Computed values

crystal, symmetry, system, functional, γ_surf [J/m2]
Ba2AlGe2, #12, (310) surface plane, DFT-r2SCAN, 0.32